| formula | case | theory | calculated electronic band gap [eV] |
|---|---|---|---|
| (110)-oriented half-Heusler ScNiBi surface | slab thickness = 10.9 Å | HSE06 | 0.26 |